CdSnS₂ (P4mm, tetragonal) by DFT-LDA -> wavenumber of the lowest-lying optical phonon at the Brillouin zone centre (negative if imaginary) -106.0 cm-1
Ba₄Zn₂AsPBi₂ (Cm, monoclinic), +1.5% biaxial strain in the (001) plane by PBE+D3(BJ) (remark: doubtful) -> directional harmonic mean hole mass ⟨1/mh*⟩⁻¹ 0.221 m0
InCu₇O₄ (C2/m, monoclinic) by r²SCAN -> length of lattice vector a 6.343 Å, cell parameter along the b axis 5.974 Å, unit-cell parameter c 9.093 Å, density 6.103 g/cm3, ⟨dNN⟩ 1.885 Å, lattice parameter β (conventional cell) 99.96 deg
Mg₂HgSTe₂ (P3m1, trigonal) by RPBE -> atomic volume 32.4 Å³ per atom